When the gas-phase reaction BBr3 → BBr2 + Br is calculated with a collision-limit estimate on r2SCAN-D4//PBE0-D3(BJ) with Lindemann falloff (remark: not checked against measurements), the log10 of the upper limit to the rate constant in s⁻¹ at 300 °C in 100 Pa of N2 is -22.8.

When gaseous PtF2 (name: platinum difluoride) is calculated with ωB97X-D3(BJ), the centre-to-ligand Pt–F distance is 1.836 angstrom and the F-Pt-F bond angle is 180 degrees.

We ran ωB97M-V//r2SCAN+rVV10 on bis(ethylcyclopentadienyl)ruthenium adsorbed on a full inhibitor layer of (dimethylamino)trimethylsilane (bound by SiMe3(NMe2) + H* → SiC3H9* + C2H7N; 2.7 per nm²), less one molecule per cell, on amorphous Al2O3 surface bearing 7.2 OH groups per nm² (1.11 nm² supercell) (remark: not checked against measurements; one patch of a glass that a learned potential made; the slab has a lower form) and found that its molecular E_ads, negative for exothermic adsorption is -1.07 eV.

We ran r2SCAN + T-matrix and Boltzmann transport on Be on Si's site in beta-Si3N4 (space group P63/m) (charge -2, no free-carrier scattering, 1e20 defects/cm³, 300 K, relaxation-time approximation) (remark: this method missed its lab check on dopants that give free carriers; the defect's scattering is probably a little low; the change in the bonds probably reaches beyond the atoms calculated; this method makes the pure crystal's conductivity far too high) and found that its phonon frequency at 50% cumulative lattice thermal conductivity is 4.2 THz and its phonon mean-free-path threshold below which 50% of heat conduction occurs is 330 nm.

When the gas-phase reaction GaH2(vinyl) → GaH2 + vinyl is calculated with PBE0-D3(BJ) (remark: not checked against measurements), the bond-breaking enthalpy at 298 K is 342.9 kJ/mol and the reaction entropy change at 298 K, 1 bar is 161 J/(mol K).

We ran LAK on r2SCAN geometries on an O atom (bonded to 1 Ga and 3 Zn; 3.79 Å from the defect) at an O vacancy holding one H (charge -1; as H on metal; the missing O was bonded to 2 Ga and 2 Zn; nearest metals Ga at 1.4 Å, Ga at 1.7 Å, Ga at 2.1 Å, Ga at 3.0 Å and Ga at 3.6 Å) in amorphous GaZnO_x (Ga/Zn = 5/1) (remark: such values missed their lab check; a learned potential made the glass; metals trap two of the electrons, and in HSE06 such forms are almost never as stable as charge +1) and found that its ¹⁷O quadrupole coupling constant (C_Q) is -2.72 MHz.

We ran PBEsol (partly with r2SCAN force constants) + T-matrix and Boltzmann transport on interstitial Al in diamond-cubic Ge (space group Fd-3m) (charge +1, no free-carrier scattering) (remark: the same calculation in r2SCAN missed its lab check on dopants that give free carriers; from a small supercell, whose images affect the defect strongly; the host's gap nearly or wholly closes in this functional) and found that its phonon thermal conductivity at 300 K and a defect density of 1 × 10¹⁷ cm⁻³ is 49.9 W/(m·K), its lattice thermal conductivity κL (300 K, 1e18 defects/cm³) is 49.6 W/(m·K), its lattice thermal conductivity at 300 K for a defect concentration of 1 × 10¹⁹ cm⁻³ is 47.0 W/(m·K), its κph (T = 300 K, N_def = 1 × 10²⁰ cm⁻³) is 35.2 W/(m·K) and its lattice thermal conductivity (LTC) with 1 × 10^21 defects/cm^3 at T = 300 K is 17.7 W/(m·K).

We ran r2SCAN+rVV10 on P42/nmc-phase HfO2 whose cation sites are 6.25% Cd and whose O sites are 3.12% vacant, the vacancies compensating the dopant (fully relaxed, single Hf30Cd2O62 SQS) (remark: the tetragonal cell is distorted, and is tetragonal only on average) and found that its mean Bader charge on Cd atoms is 1.36 e, its mean Bader charge on Hf atoms is 2.73 e and its mean Bader charge on O atoms is -1.37 e.

We ran r2SCAN on Sb substituting for Si at the coincidence interface of tetragonal MoSi2(110) with β-Si3N4(0001) (solute at the most compressed of the Si sites, 0.53 nm² of interface per solute, matching 3:1 surface unit cells, rotated 29.9°, Si3N4 at 3.1% and 2.8% strain) (remark: not checked against measurements; an idealized interface, with no sites tried inside the Si3N4) and found that its segregation energy relative to a substitutional site in bulk MoSi2 (negative = favorable segregation) is -0.66 eV.

When the aqueous half-reaction [Co(NH3)(H2O)5]³⁺ + e⁻ ⇌ [Co(NH3)(H2O)5]²⁺ is calculated with r2SCAN-D4/SMD//B3LYP-D4 with no outer waters and a literature proton hydration energy (remark: the same calculation in ωB97M-V/SMD missed its lab check; the method's mean absolute error on like measurements is 0.26 V), the E°_red (vs. SHE) is 1.66 V.

We ran r2SCAN with semicore states on an O atom (bonded to 3 In and 1 Zn at 2.08 to 2.25 Å) in amorphous In-Ga-Zn oxide (In:Ga:Zn = 2:1:1) (defect-free, quenched sample 4) (remark: such values missed their lab check; a learned potential made the glass) and found that its ¹⁷O quadrupole coupling constant (C_Q) is -2.63 MHz.

We ran PBE0-D3(BJ)//ωB97X-D3(BJ) on the gas-phase dissociation Ta(NtBu)(NEt2)3 → Ta(NtBu)(NEt2)2 + NEt2 (remark: not checked against measurements) and found that its energy required to break the bond at T = 0 K is 3.86 eV.

When the etch step (*O)3Sn(OH) + HCl(g) → (*O)3SnCl + H2O(g) (HCl replacing OH; Sn in place of the reacting Si atom) on α-cristobalite SiO2(101) surface with 4.9 single silanols/nm² (1.63 nm² surface cell) is calculated with rev-vdW-DF2//r2SCAN+rVV10 (remark: r2SCAN+rVV10 missed its lab check on barriers; a higher saddle may lie on the way; the saddle covers only a later part of the step), the barrier height above the first point on the reaction path is 0.22 eV, the E(TS) − E(separated reactants) is -0.86 eV and the overall activation energy (maximum energy rise from any state to any later state, desorption included) is 0.59 eV.

When the gas-phase bond fission of MoH2 yielding MoH + H is calculated with ωB97M-V//ωB97X-D3(BJ) (remark: not checked against measurements), the energy required to break the bond at T = 0 K is 2.44 eV.

When substitutional Sn on the Mo site in freestanding 2H-MoSe2 monolayer is calculated with r2SCAN+rVV10 + spin-orbit coupling (remark: such values missed their lab check), the (-/2-) double acceptor level above the valence band is 1.58 eV, the (-/2-) double acceptor level below the conduction band is -0.12 eV and the (-1/-2) charge transition level relative to the vacuum level is -3.90 eV.

When aluminum substituting for nickel at the Σ7 (321)[-111] symmetric tilt grain boundary in CsCl-type NiAl (0.92 nm² per antisite atom) is calculated with r2SCAN (remark: not checked against measurements), the E_seg at the most stable segregation site, relative to a substitutional site in bulk NiAl (negative if bound) is -0.89 eV.